First-principles data

With DFT (r2SCAN), we obtain for an O atom (neighbours Ga at 1.84 Å (which has 4 O), Zn at 1.95 Å (4 O), Ga at 1.96 Å (5 O); 2.96 Å from the defect) at an O vacancy (charge 0; the missing O was bonded to 1 In, 1 Ga and 2 Zn; nearest metals In at 1.4 Å, Zn at 1.8 Å, Zn at 2.6 Å, Ga at 3.0 Å and Ga at 3.6 Å) in amorphous In-Ga-Zn-O (In:Ga:Zn = 3:1:2) (remark: not checked against measurements; a learned potential made the glass; with the core hole its sign may differ) an O 1s binding energy shift in the initial-state approximation, relative to the O mean in the pristine film of 0.12 eV and an initial-state O 1s core-level binding energy shift relative to the same atom in the defect-free structure of -0.48 eV.

With DFT (r2SCAN), we obtain for an O atom (bonded to 2 In, 1 Ga and 1 Zn; 3.64 Å from the defect) (the lower in shift of 2 such) at interstitial H (charge -1; as a hydroxyl; nearest metals Zn at 2.5 Å, Ga at 2.8 Å, In at 2.9 Å, Zn at 3.0 Å and Ga at 3.1 Å) in amorphous InGaZnO4 quenched at 270 K/ps (remark: not checked against measurements; a learned potential made the glass; metals trap two of the electrons, and in HSE06 such forms are almost never as stable as charge +1; includes a lasting rearrangement of the glass; without the cell's charged background, about 0.2 eV higher per unit of positive charge; with the core hole its sign may differ) an O 1s binding energy shift in the initial-state approximation, relative to the O mean in the pristine film of -0.42 eV and an initial-state O 1s core-level binding energy shift relative to the same atom in the defect-free structure of 0.14 eV.

Calculations on an O atom (bonded to 2 In and 1 Ga; 2.83 Å from the defect) at an O vacancy holding one H (charge +1; as H on metal; the missing O was bonded to 2 In, 1 Ga and 1 Zn; nearest metals Ga at 1.9 Å, In at 2.4 Å, In at 2.5 Å, Zn at 2.6 Å and In at 3.4 Å) in amorphous In-Ga-Zn oxide (In:Ga:Zn = 3:1:1) with DFT (r2SCAN) (remark: not checked against measurements; a learned potential made the glass; without the cell's charged background, about 0.2 eV higher per unit of positive charge; with the core hole its sign may differ) yield an O 1s binding energy shift in the initial-state approximation, relative to the O mean in the pristine film of 0.21 eV and an initial-state O 1s core-level binding energy shift relative to the same atom in the defect-free structure of -0.05 eV.

With DFT (r2SCAN), we obtain for an O atom (bonded to 4 In; 3.24 Å from the defect) at interstitial H (charge -1; as a hydroxyl; nearest metals In at 2.5 Å, In at 2.7 Å, Zn at 2.8 Å, Zn at 2.8 Å and In at 2.9 Å) in amorphous In-Ga-Zn oxide (In:Ga:Zn = 2:1:1) (remark: not checked against measurements; a learned potential made the glass; the structure isn't a minimum in HSE06; metals trap two of the electrons, and in HSE06 such forms are almost never as stable as charge +1; includes a lasting rearrangement of the glass; without the cell's charged background, about 0.2 eV higher per unit of positive charge; with the core hole its sign may differ) an O 1s binding energy shift in the initial-state approximation, relative to the O mean in the pristine film of 0.07 eV and an initial-state O 1s core-level binding energy shift relative to the same atom in the defect-free structure of -0.07 eV.

With DFT (r2SCAN), we obtain for an O atom (bonded to 3 Ga; 2.55 Å from the defect) (the higher in shift of 2 such) at an O vacancy holding one H (charge -1; as H on metal; the missing O was bonded to 3 Ga; nearest metals Ga at 1.6 Å, Ga at 1.9 Å, Ga at 2.4 Å, Ga at 3.2 Å and Ga at 3.5 Å) in Ga2O3 with an amorphous structure (remark: not checked against measurements; a learned potential made the glass; metals trap two of the electrons, and in HSE06 such forms are almost never as stable as charge +1; without the cell's charged background, about 0.2 eV higher per unit of positive charge; with the core hole its sign may differ) an O 1s binding energy shift in the initial-state approximation, relative to the O mean in the pristine film of 0.25 eV and an initial-state O 1s core-level binding energy shift relative to the same atom in the defect-free structure of 0.07 eV.

Calculations on an O atom (bonded to 2 Ga and 1 Zn; 2.82 Å from the defect) at interstitial H (charge +1; as a hydroxyl; nearest metals Ga at 2.3 Å, Zn at 2.5 Å, Ga at 2.5 Å, Ga at 2.5 Å and Zn at 2.8 Å) in amorphous In-Ga-Zn-O (In:Ga:Zn = 1:4:1) with DFT (r2SCAN) (remark: not checked against measurements; a learned potential made the glass; without the cell's charged background, about 0.2 eV higher per unit of positive charge; with the core hole its sign may differ) yield an O 1s binding energy shift in the initial-state approximation, relative to the O mean in the pristine film of -0.17 eV and an initial-state O 1s core-level binding energy shift relative to the same atom in the defect-free structure of 0.25 eV.

Calculations on an O atom (bonded to 4 Zn; 3.01 Å from the defect) at interstitial H (charge -1; as a hydroxyl; nearest metals In at 2.5 Å, Zn at 2.7 Å, Zn at 2.7 Å, Zn at 2.7 Å and Zn at 2.7 Å) in amorphous In-Ga-Zn-O (In:Ga:Zn = 1:1:4) with DFT (r2SCAN) (remark: not checked against measurements; a learned potential made the glass; metals trap two of the electrons, and in HSE06 such forms are almost never as stable as charge +1; includes a lasting rearrangement of the glass; without the cell's charged background, about 0.2 eV higher per unit of positive charge; with the core hole its sign may differ) yield an O 1s binding energy shift in the initial-state approximation, relative to the O mean in the pristine film of -0.30 eV and an initial-state O 1s core-level binding energy shift relative to the same atom in the defect-free structure of -0.56 eV.

Calculations on an O atom (bonded to 2 In and 1 Ga; to 3 In and 1 Ga without the defect; 3.64 Å from the defect) at interstitial H (charge -1; as a hydroxyl; nearest metals In at 2.3 Å, Zn at 2.4 Å, In at 2.5 Å, Zn at 2.5 Å and In at 2.7 Å) in amorphous In-Ga-Zn-O (In:Ga:Zn = 4:1:1) with DFT (r2SCAN) (remark: not checked against measurements; a learned potential made the glass; it may ionize in a larger cell; metals trap two of the electrons, and in HSE06 such forms are almost never as stable as charge +1; without the cell's charged background, about 0.2 eV higher per unit of positive charge; with the core hole its sign may differ) yield an O 1s binding energy shift in the initial-state approximation, relative to the O mean in the pristine film of -0.93 eV and an initial-state O 1s core-level binding energy shift relative to the same atom in the defect-free structure of -0.80 eV.

With DFT (r2SCAN), we obtain for an O atom (bonded to 3 In and 1 Zn; 3.66 Å from the defect) at interstitial H (charge -1; as a hydroxyl; nearest metals Zn at 2.0 Å, In at 2.4 Å, In at 2.7 Å, In at 2.7 Å and In at 3.0 Å) in amorphous In-Zn oxide (In:Zn = 1:1) (remark: not checked against measurements; a learned potential made the glass; metals trap two of the electrons, and in HSE06 such forms are almost never as stable as charge +1; without the cell's charged background, about 0.2 eV higher per unit of positive charge; with the core hole its sign may differ) an O 1s binding energy shift in the initial-state approximation, relative to the O mean in the pristine film of -0.49 eV and an initial-state O 1s core-level binding energy shift relative to the same atom in the defect-free structure of -0.04 eV.

With DFT (r2SCAN), we obtain for an O atom (bonded to 1 In, 1 Ga and 1 Zn; 3.16 Å from the defect) at interstitial H (charge -1; as H on metal; nearest metals Ga at 1.6 Å, Ga at 2.5 Å, Zn at 2.8 Å, Zn at 2.9 Å and Zn at 3.4 Å) in amorphous In-Ga-Zn-O (In:Ga:Zn = 1:3:2) (remark: not checked against measurements; a learned potential made the glass; usually not the lowest form at this charge; includes a lasting rearrangement of the glass; without the cell's charged background, about 0.2 eV higher per unit of positive charge; with the core hole its sign may differ) an O 1s binding energy shift in the initial-state approximation, relative to the O mean in the pristine film of -0.08 eV and an initial-state O 1s core-level binding energy shift relative to the same atom in the defect-free structure of 0.01 eV.

Calculations on an O atom (neighbours Ga at 1.86 Å (which has 4 O), Ga at 1.88 Å (4 O), In at 2.08 Å (5 O); 1.87 Å from the defect) at an O vacancy (charge +2; the missing O was bonded to 3 In and 1 Ga; nearest metals Ga at 2.1 Å, In at 2.4 Å, In at 2.6 Å, Ga at 3.2 Å and In at 3.3 Å) in amorphous InGaO_x (In/Ga = 2/1) with DFT (r2SCAN) (remark: not checked against measurements; a learned potential made the glass; without the cell's charged background, about 0.2 eV higher per unit of positive charge; with the core hole its sign may differ) yield an O 1s binding energy shift in the initial-state approximation, relative to the O mean in the pristine film of 0.68 eV and an initial-state O 1s core-level binding energy shift relative to the same atom in the defect-free structure of 0.89 eV.

Calculations on an O atom (bonded to 2 In and 2 Zn; 3.10 Å from the defect) at interstitial H (charge -1; as a hydroxyl; nearest metals Zn at 2.1 Å, In at 2.5 Å, In at 2.5 Å, In at 2.6 Å and In at 3.2 Å) in amorphous InZnO_x (In/Zn = 5/1) with DFT (r2SCAN) (remark: not checked against measurements; a learned potential made the glass; it may ionize in a larger cell; metals trap two of the electrons, and in HSE06 such forms are almost never as stable as charge +1; without the cell's charged background, about 0.2 eV higher per unit of positive charge; with the core hole its sign may differ) yield an O 1s binding energy shift in the initial-state approximation, relative to the O mean in the pristine film of -0.11 eV and an initial-state O 1s core-level binding energy shift relative to the same atom in the defect-free structure of 0.01 eV.

With DFT (r2SCAN), we obtain for an O atom (bonded to 2 In and 1 Ga; 3.71 Å from the defect) at interstitial H (charge +1; as a hydroxyl; nearest metals In at 2.7 Å, Ga at 2.9 Å, In at 2.9 Å, Ga at 3.2 Å and Ga at 3.3 Å) in amorphous In-Ga-Zn-O (In:Ga:Zn = 1:2:1) (remark: not checked against measurements; a learned potential made the glass; includes a lasting rearrangement of the glass; without the cell's charged background, about 0.2 eV higher per unit of positive charge; with the core hole its sign may differ) an O 1s binding energy shift in the initial-state approximation, relative to the O mean in the pristine film of 0.23 eV and an initial-state O 1s core-level binding energy shift relative to the same atom in the defect-free structure of 0.05 eV.

With DFT (r2SCAN), we obtain for an O atom (bonded to 3 In and 1 Ga; 3.04 Å from the defect) at interstitial H (charge -1; as a hydroxyl; nearest metals In at 2.3 Å, In at 2.5 Å, Zn at 2.5 Å, In at 2.6 Å and In at 2.8 Å) in amorphous In-Ga-Zn-O (In:Ga:Zn = 4:2:3) (remark: not checked against measurements; a learned potential made the glass; metals trap two of the electrons, and in HSE06 such forms are almost never as stable as charge +1; without the cell's charged background, about 0.2 eV higher per unit of positive charge; with the core hole its sign may differ) an O 1s binding energy shift in the initial-state approximation, relative to the O mean in the pristine film of 0.71 eV and an initial-state O 1s core-level binding energy shift relative to the same atom in the defect-free structure of 0.44 eV.

Calculations on an O atom (bonded to 1 In, 1 Ga and 1 Zn; 3.07 Å from the defect) at an O vacancy holding two H (charge +2; as one H on metal and a hydroxyl; the missing O was bonded to 1 In, 1 Ga and 2 Zn; nearest metals Ga at 1.9 Å, Zn at 2.0 Å, Zn at 2.2 Å, In at 3.1 Å and Ga at 3.5 Å) in amorphous In-Ga-Zn-O (In:Ga:Zn = 1:3:6) with DFT (r2SCAN) (remark: not checked against measurements; a learned potential made the glass; without the cell's charged background, about 0.2 eV higher per unit of positive charge; with the core hole its sign may differ) yield an O 1s binding energy shift in the initial-state approximation, relative to the O mean in the pristine film of 0.10 eV and an initial-state O 1s core-level binding energy shift relative to the same atom in the defect-free structure of 0.12 eV.

Calculations on an O atom (of a hydroxyl; neighbours Ga at 1.90 Å (which has 4 O), Ga at 1.93 Å (5 O); H at 0.997 Å; 1.0 Å from the defect) at an O vacancy holding two H (charge +2; as one H on metal and a hydroxyl; the missing O was bonded to 1 In and 3 Ga; nearest metals Ga at 1.9 Å, Ga at 2.2 Å, Ga at 2.3 Å, In at 2.5 Å and Ga at 3.6 Å) in amorphous InGaO_x (In/Ga = 1/5) with DFT (r2SCAN) (remark: not checked against measurements; a learned potential made the glass; without the cell's charged background, about 0.2 eV higher per unit of positive charge; with the core hole its sign may differ) yield an O 1s binding energy shift in the initial-state approximation, relative to the O mean in the pristine film of 1.45 eV and an initial-state O 1s core-level binding energy shift relative to the same atom in the defect-free structure of 1.49 eV.

With DFT (r2SCAN), we obtain for an O atom (bonded to 2 Ga and 1 Zn; to 2 Ga and 2 Zn without the defect; 2.93 Å from the defect) at an O vacancy holding two H (charge 0; as two H on metals; the missing O was bonded to 2 Ga and 1 Zn; nearest metals Ga at 1.8 Å, Zn at 2.0 Å, Zn at 2.5 Å, Zn at 2.6 Å and Zn at 3.5 Å) in amorphous GaZnO_x (Ga/Zn = 1/2) (remark: not checked against measurements; a learned potential made the glass; includes a lasting rearrangement of the glass; with the core hole its sign may differ) an O 1s binding energy shift in the initial-state approximation, relative to the O mean in the pristine film of -0.01 eV and an initial-state O 1s core-level binding energy shift relative to the same atom in the defect-free structure of -0.22 eV.

With DFT (r2SCAN), we obtain for an O atom (bonded to 2 In, 1 Ga and 1 Zn; 3.15 Å from the defect) at an O vacancy (charge 0; the missing O was bonded to 4 In; nearest metals In at 1.5 Å, In at 2.1 Å, In at 2.2 Å, In at 2.6 Å and Zn at 3.7 Å) in amorphous In-Ga-Zn-O (In:Ga:Zn = 5:1:6) (remark: not checked against measurements; a learned potential made the glass; with the core hole its sign may differ) an O 1s binding energy shift in the initial-state approximation, relative to the O mean in the pristine film of 0.08 eV and an initial-state O 1s core-level binding energy shift relative to the same atom in the defect-free structure of -0.11 eV.